Computed values

Ta$_{3}$TiSi$_{8}$ (tantalum titanium silicide) [C222, orthorhombic], -2.4% uniaxial strain along [010] by r²SCAN => lattice constant a 8.469 Å, lattice constant b 8.411 Å, lattice constant c 4.804 Å, density 7.913 g/cm³, mean distance to the nearest neighbour 2.493 Å, shortest distance from Si to its first shell of neighbours 2.455 Å
intermetallic TmMnCu$_{5}$ [Pnma, orthorhombic] by PBE => lattice constant a 8.093 Å, lattice constant b 4.967 Å, lattice constant c 10.20 Å